First-principles data

compound; symmetry; system; theory; result
monoclinic Ge4 Mg1 Sr4 Zn3; No. 15; -; PET-OMat-S (machine-learned potential); cell volume per atom 26 A^3/atom
HfAl2F8; C2/m; +1% biaxial strain in the (010) plane; evGW@r²SCAN; calculated Eg 7.6 eV
rhombohedral Al2 Eu1 Pt1; No. 166; -; DFT-PBEsol; lowest Γ-point phonon frequency excluding acoustic modes (imaginary reported as negative) 73.88 1/cm
cubic Br6 K2 Ta1; No. 225; biaxial ε∥ = +0.75%, (001) plane; PET-MAD-S 1.6 (machine-learned potential); cell volume per atom 32 A^3/atom